Calculated properties

Crystal  Symmetry  Case  Functional  Magnetization M [Bohr magnetons per atom]
Pt4NiGa  No. 65  ferromagnetic (110) sheets with alternating magnetization  r²SCAN  0.0